Computed values

PET-MAD-S 1.6 (machine-learned potential) predicts that CdSe (Fm-3m) (+1.8% shear strain between [110] and [001]) has a ΔE vs. the undeformed cell of 0.679 meV atom⁻¹ and a shear stress σs of 0.513 GPa. DFT (PBEsol) gives Sr₃Ru₂Se₇ (No. 139) a density of states N(E) averaged over approximately EF ± 0.4 eV of 0.708 states/eV per atom. DFT (r2SCAN) predicts that ordered Sn₀.₂₅Ge₀.₁₂₅Si₀.₆₂₅ (No. 35) has a computed bandgap of 0.4 eV. MS-PBEl gives Fe2TlS2 (I4/mmm) a formation enthalpy of -0.2 eV atom⁻¹.